Compound & Method & Remark & Real part of the refractive index at 1550 nm \\
\hline
a-Ge28S25Te47 & r2SCAN with HSE06's shift & a learned potential made the glass & 3.386 \\
a-Ge32Se35Si33 & r2SCAN with HSE06's shift & a learned potential made the glass & 3.446 \\
a-As14Ge37Se20Te29 & r2SCAN with HSE06's shift & a learned potential made the glass & 3.948 \\
amorphous Ag5Te70Se25 & r2SCAN with HSE06's shift & a learned potential made the glass & 4.830 \\
a-Ge35S9Sb31Se25 & r2SCAN with HSE06's shift & a learned potential made the glass & 4.348 \\
a-As16Se71Sn13 & r2SCAN with HSE06's shift & a learned potential made the glass & 2.829 \\
amorphous Sb41Te59 & r2SCAN with HSE06's shift & a learned potential made the glass & 5.085 \\
a-Ge41S26Te33 & r2SCAN with HSE06's shift & a learned potential made the glass & 3.530 \\
a-Ge24S20Se29Te27 & r2SCAN with HSE06's shift & a learned potential made the glass & 2.792 \\
a-P10Sb42Se18Te30 & r2SCAN with HSE06's shift & a learned potential made the glass & 4.767 \\
amorphous Ge37Sb29Se26S8 & r2SCAN with HSE06's shift & a learned potential made the glass & 4.274 \\
a-As32Ge22Se30Te16 & r2SCAN with HSE06's shift & a learned potential made the glass & 3.205 \\
a-Ge24Si36Te40 & r2SCAN with HSE06's shift & a learned potential made the glass & 3.967 \\
amorphous Sb38Ga12Se50 & r2SCAN with HSE06's shift & a learned potential made the glass & 3.521 \\
a-Ge34Se51Te15 & r2SCAN with HSE06's shift & a learned potential made the glass & 2.934 \\
a-Ge28Sb10Se62 & r2SCAN with HSE06's shift & a learned potential made the glass & 2.768 \\